DFT results

We ran TASK on r2SCAN+rVV10 geometries on the TiN/o-Hf0.5Zr0.5O2/TiN stack in short circuit ((001)-oriented Pca2_1 film, Ti-terminated (111) electrodes) (8 cation planes thick, ordered alloy, rock-salt TiN strained to fit the film, abrupt single-domain model, polarization counted from cubic fluorite, with 1 O added for each outermost cation at its top interface) (remark: not checked against measurements; a band edge is near the Fermi level in r2SCAN+rVV10, so carriers may spill into the film; electrons in the film probably pin an interface's barrier; such voltages were far off in lab checks, mostly with the wrong sign) and found that its Vbi at D = 0 (top electron barrier minus bottom) is 0.38 V.
We ran LAK on r2SCAN geometries on a Zn atom (bonded to 3 O and 1 H; to 4 O without the defect; 1.80 Å from the defect) at an O vacancy holding two H (charge +2; as one H on metal and a hydroxyl; the missing O was bonded to 1 In, 1 Ga and 2 Zn; nearest metals Ga at 1.9 Å, Zn at 2.0 Å, In at 2.6 Å, Ga at 3.3 Å and Zn at 3.5 Å) in a-InGaZnO (In:Ga:Zn = 1:1:4) (remark: such values missed their lab check; a learned potential made the glass; the structure isn't a minimum in HSE06) and found that its QCC C_Q for Zn-67 is -21.5 MHz.
We ran r2SCAN meta-GGA on an O atom (neighbours In at 2.10 Å (which has 5 O), In at 2.13 Å (5 O), In at 2.20 Å (5 O); 2.62 Å from the defect) at an O vacancy holding one H (charge +1; as H on metal; the missing O was bonded to 4 In; nearest metals In at 2.1 Å, In at 2.2 Å, In at 2.4 Å, In at 2.8 Å and Zn at 3.7 Å) in amorphous oxide of In and Zn in the atomic ratio 2:1 (remark: not checked against measurements; a learned potential made the glass; the structure isn't a minimum in HSE06; without the cell's charged background, about 0.2 eV higher per unit of positive charge; with the core hole its sign may differ) and found that its initial-state chemical shift of the O 1s binding energy from its mean in the defect-free film is 0.38 eV and its O 1s binding energy shift in the initial-state approximation, relative to the same atom without the defect is 0.38 eV.
When the band of the Si-H stretch of SiH bonded to three Si (one mode per cell) beside the reacting site before the step H2O(g) → OH* + H* (at the two atoms of one dimer (bare Si and bare Ge)) on (001) face of silicon (2×1 structure, rest of the surface covered with H) (2.4 nm² supercell) is calculated with GGA-PBEsol (remark: not checked against measurements; rough, from few k-points), the IIR per cell (in-plane, x + y) is 19 km/mol.
When an F-decorated As vacancy near the Al2O3 interface on the Ga-terminated GaAs(001) surface (1.7 Å inside GaAs from interface 1, the cation-terminated top GaAs (001) surface capped by Al2O3) is calculated with TASK (remark: one site in one model; a metastable level in HSE06; includes a wider rearrangement of the stack; its depth differs with its charge; the same calculation in HSE06 missed its lab check), the energy of the 0/-1 transition level relative to the valence-band edge of GaAs is 1.46 eV and the energy of the -1/-2 transition level relative to the valence-band edge of GaAs is 0.40 eV.
We ran r2SCAN meta-GGA on a Ga atom (bonded to 4 O; 3.65 Å from the defect) at two interstitial H from a split H2 (charge 0; as one H on metal and a hydroxyl; the metals nearest to either H are In at 1.8 Å, Ga at 2.3 Å, In at 2.7 Å, In at 2.7 Å and In at 2.8 Å) in amorphous oxide of In and Ga in the atomic ratio 1:1 (remark: not checked against measurements; a learned potential made the glass; with the core hole its sign may differ) and found that its initial-state chemical shift of the Ga 1s binding energy from its mean in the defect-free film is 0.04 eV and its Ga 1s binding energy shift in the initial-state approximation, relative to the same atom without the defect is 0.05 eV.
When K on Hf's site in monoclinic HfO2 in P21/c is calculated with DD-RSH-CAM, the K displacement from the ideal lattice site, charge state +1 is 0.30 angstrom.
When GaAs (F-43m) with Sb on 1.56% of the As sites (3.4×10²⁰ cm⁻³) (periodic array of neutral dopants, at the undoped r2SCAN lattice, no spin-orbit coupling) is calculated with r2SCAN meta-GGA (remark: not checked against measurements), the host-core-aligned shift of the valence band maximum (VBM) with doping is 0.023 eV, the Bloch spectral weight of the VB edge is 99 %, the Sb character of the VBM is 3.4 %, the shift of the conduction band minimum on doping, referenced to the host atomic cores is 0.019 eV, the remaining spectral weight at the bottom of the conduction band is 98 % and the Sb share of the CB edge is 0.4 %.
We ran PBEsol (partly with r2SCAN force constants) + T-matrix and Boltzmann transport on a C dopant on a Te site (CTe) in zinc telluride in F-43m, no. 216 (-2 charge state, 1 × 10²⁰ defects per cm³, excluding phonon scattering by free carriers) (remark: the same calculation in r2SCAN missed its lab check on dopants that give free carriers; the defect's scattering is probably a little low) and found that its average phonon-defect scattering rate at 0.5 THz due to force-constant changes only is 0.088 ns⁻¹, its average phonon-defect scattering rate at 1 THz due to force-constant changes only is 2.2 ns⁻¹, its average phonon-defect scattering rate at 1.5 THz due to force-constant changes only is 42 ns⁻¹ and its average phonon-defect scattering rate at 2 THz due to force-constant changes only is 77 ns⁻¹.
We ran RPBE on an O vacancy near the interface of amorphous Al2O3 on one-layer MoS2 (6.2 Å into the amorphous Al2O3 from interface 1, total charge 0, reaction: the O vacancy + H2 → 2 H on its cations) (remark: one path at one site in one model; may include a change elsewhere in the stack; the H2 is bound to the site; the climb out of an intermediate well exceeds this barrier; more than one step, with one saddle converged; not checked against measurements) and found that its activation energy of the forward reaction is 0.13 eV.
When polar orthorhombic (Pca21) ZrO2 with Y on 6.25% of the cation sites and H on 3.12% of the anion sites (no applied stress, one SQS realization with cell contents Zr30Y2O62H2) is calculated with r2SCAN+rVV10 (remark: not checked against measurements), the mean optical dielectric constant is 5.01.
When the band of the antisymmetric N-H stretch of weakly hydrogen-bonded NH2 bonded to Hf and Si (the lower in wavenumber of 2 such; one mode per cell) at the reacting site before the step N-HfCl(NH2)2* + NH3 → N-Hf(NH2)3* + HCl (earlier: HfCl4 binds at N-H and loses Cl as HCl, then NH3 replaces the grafted group's Cl with NH2, releasing HCl (twice)) on β-Si3N4(0001) functionalized with NH2 at 6.0/nm² and NH at 6.0/nm² (1.5 nm² supercell) is calculated with rev-vdW-DF2, the average length of the stretching bonds is 1.025 angstrom.